strontium lead titanium oxide SrPbTi$_2$O$_6$ (space group P4/mmm), (001) in-plane biaxial strain of -0.75%
functional: DFT-PBE
remark: doubtful
direction-averaged hole mass m$_h$ (harmonic mean): 1.467 m₀